Simulation summary

Q: What does TM give for the (10$\bar{1}$0) facet of hexagonal Mg$_6$La$_2$Ge$_3$ [P$\bar{6}$2m] (slab thickness = 7.1 Å) (remark: doubtful: it includes the strain energy of another functional's geometry)?
A: The surface energy γ is 1.07 J m⁻².

Task: estimate the MS-B86bl result for the (110) surface of Tl3In2I5 [C2/m] (9.2 Å film).
Answer: ionization potential 5.14 eV

Q: What does optB88-vdW give for Fe-site Ru (Ru$_{Fe}$) (site 2 of 2) in hexagonal BaFeO$_3$ (substitution level 1/6)?
A: The density of states N(E) averaged over approximately E$_F$ ± 0.4 eV is 0.408 states/eV per atom, the spin polarisation in the vicinity of the Fermi level is -24.11 %, the total magnetic moment per cell is 17.07 μ_B and the largest atomic spin magnetic moment is 3.539 μ_B.

Task: estimate the GGA-PBEsol result for the (100) surface of HfTa2N [P4/nmm] (9.8 Å film).
Answer: work function 3.73 eV

Q: What does r2SCAN meta-GGA give for the (11$\bar{2}$0) facet of rhombohedral Au$_2$SbTe [R$\bar{3}$m] (slab thickness = 6.1 Å)?
A: The density of states N(E) averaged over approximately E$_F$ ± 0.2 eV is 0.434 states/eV per atom.

Q: What does r2SCAN meta-GGA give for N substituting for O (5-fold site) in CsIO3 [Pmn21] (1 in 18)?
A: The total magnetic moment per cell is 1 μ_B and the largest atomic spin magnetic moment is 0.696 μ_B.

Task: estimate the HSE06 hybrid DFT result for monoclinic Ag$_2$HgSnS$_2$Se$_2$ [C2].
Answer: calculated widest gap in the density of states around E$_F$ 0.726 eV and calculated occupied-unoccupied gap 0.726 eV

Task: estimate the GGA-PBEsol result for a neutral Al-on-S antisite defect (Al$_{S}$) (site 2 of 3) in monoclinic Li$_5$AlS$_4$ [P2$_1$/m] (periodic cell with 40 atoms).
Answer: total magnetic moment per cell 1 μ_B and largest atomic spin magnetic moment 0.219 μ_B

Q: What does WC give for monoclinic Nb$_2$V$_2$W$_3$ [Cm]?
A: The density of states N(E) averaged over approximately E$_F$ ± 0.4 eV is 0.898 states/eV per atom.

Task: estimate the GGA-PBEsol result for a neutral Fe vacancy (next to 3 Fe and 9 Ni) in Fe4PdNi7 [P-1] (24-atom cell).
Answer: density of states N(E) averaged over approximately E$_F$ ± 0.4 eV 1.030 states/eV per atom, spin polarisation in the vicinity of the Fermi level -54.37 %, total magnetic moment per cell 28.43 μ_B and largest atomic spin magnetic moment 2.813 μ_B

Q: What does HSE06+D3(BJ) give for rhombohedral SnHgSe$_2$ [R3m]?
A: The calculated band-gap energy is 0.76 eV.

Task: estimate the r2SCAN meta-GGA result for tetragonal WMoGe$_4$ [P4/mmm].
Answer: cell length a 3.321 Å, c 8.185 Å, ρ 10.49 g/cc, average nearest-neighbor distance 2.667 Å and minimum distance between any two atoms 2.644 Å

Task: estimate the r2SCAN meta-GGA result for tetragonal Hf$_5$Fe$_2$Au [I4/mcm].
Answer: density of states N(E) averaged over approximately E$_F$ ± 0.4 eV 0.789 states/eV per atom

Task: estimate the r2SCAN meta-GGA result for the (100) facet of triclinic Pb$_2$AuI$_7$ [P$\bar{1}$] (slab thickness = 4.3 Å).
Answer: ionization potential 6.28 eV

Q: What does TM give for O-site B (B$_{O}$) in CaC2-type BaO$_2$ (substitution level 1/16) (remark: doubtful: it includes the strain energy of another functional's geometry)?
A: The substitution energy E$_{sub}$ is 3.31 eV.

Q: What does HSE06 hybrid DFT give for trigonal Fe$_6$Co$_5$Ni [P$\bar{3}$m1]?
A: The density of states N(E) averaged over approximately E$_F$ ± 0.4 eV is 0.316 states/eV per atom, the spin polarisation in the vicinity of the Fermi level is -34.66 % and the largest atomic spin magnetic moment is 3.416 μ_B.

Q: What does r²SCAN+rVV10+SOC give for the (110) facet of L21 TiPd$_2$In (slab thickness = 4.5 Å) (remark: doubtful: it includes the strain energy of another functional's geometry)?
A: The surface energy γ is 1.59 J m⁻².

Q: What does GGA-PBEsol give for S-site Br (Br$_{S}$) in orthorhombic Ag$_2$CdSnS$_2$Se$_2$ [Fmm2] (substitution level 1/8)?
A: The substitution energy E$_{sub}$ is 0.18 eV.

Q: What does HSE06 hybrid DFT give for neutral interstitial O (O$_{i}$) in rhombohedral CaTiO$_3$ [R$\bar{3}$] (periodic cell with 40 atoms)?
A: The calculated widest gap in the density of states around E$_F$ is 5.052 eV and the calculated occupied-unoccupied gap is 5.052 eV.
Measurements on undoped CaTiO3 (Pnma) find a band gap of 3.6 eV (approximate).

Q: What does HSE06 hybrid DFT give for the (100) facet of monoclinic FeIr$_2$ [C2/m] (slab thickness = 9.3 Å) (remark: not the ground state)?
A: The magnetic moment is 1.37 μB/atom.

Task: estimate the PET-OMAD-S (machine-learned potential) result for orthorhombic SrPtAuAl$_5$ [Imm2].
Answer: VRH shear modulus G 46.43 GPa, Hill-averaged Young's modulus 117.6 GPa, Poisson's ratio (Hill) 0.267, polycrystalline P-wave velocity 4.661 km s⁻¹, v$_t$ (polycrystal) 2.629 km s⁻¹ and Debye characteristic temperature from elastic data 326.4 K

Task: estimate the PET-OMat-S (machine-learned potential) result for monoclinic Fe$_3$Ir$_8$ [C2/m].
Answer: VRH shear modulus G 192.5 GPa, Hill-averaged Young's modulus 459.0 GPa, Poisson's ratio (Hill) 0.192, polycrystalline P-wave velocity 5.140 km s⁻¹, v$_t$ (polycrystal) 3.173 km s⁻¹ and Debye characteristic temperature from elastic data 438.0 K

Task: estimate the BEEF-vdW result for Cu-site Co (Co$_{Cu}$) in cubic Cu$_3$AsS$_4$ [P$\bar{4}$3m] (substitution level 1/12) (remark: doubtful: it includes the strain energy of another functional's geometry).
Answer: substitution energy E$_{sub}$ 0.11 eV

Task: estimate the r2SCAN meta-GGA result for the (001) surface of CrBr2 [P42/mnm] (7.5 Å film).
Answer: largest atomic spin magnetic moment 3.798 μ_B